DFT results

| Compound | System | Theory | Remark | Result |
|---|---|---|---|---|
| p(2×2)-reconstructed clean Si(100) with buckled dimers | one impact of a neutral 12 eV H atom, incident along the normal, aimed at a point 0.1 Å from the middle of the widest gap between the top atoms, on a line that passes 2.00 Å from Si 1.4 Å below the top and 0.10 Å from Si 2.7 Å below the top, slab at 0 K, depths below the host's highest atom, negative above it | r2SCAN molecular dynamics | one trajectory, not a mean | depth of the projectile (at 7.9 fs) 1.43 Å; depth of the projectile (at 9.2 fs) 0.83 Å; depth of the projectile (at 12 fs) -0.36 Å; depth of the projectile (at 13.4 fs) -0.96 Å; depth of the projectile (at 14.8 fs) -1.55 Å; depth of the projectile (at 17.7 fs) -2.71 Å |
| uncovered Pt(111) substrate | one impact of a neutral 4 eV Xe atom, polar angle of incidence 45°, impact parameters of 1.34 Å and 1.03 Å with respect to two first-layer Pt atoms, surface temperature 0 K, depth counted downward from the top host atom | r2SCAN molecular dynamics | one trajectory, not a mean | depth of the projectile (at 166.1 fs) -1.91 Å; depth of the projectile (at 172.1 fs) -1.90 Å; depth of the projectile (at 250.1 fs) -2.49 Å; depth of the projectile (at 286.1 fs) -2.91 Å; depth of the projectile (at 322.1 fs) -3.35 Å; depth of the projectile (at 394.1 fs) -4.21 Å |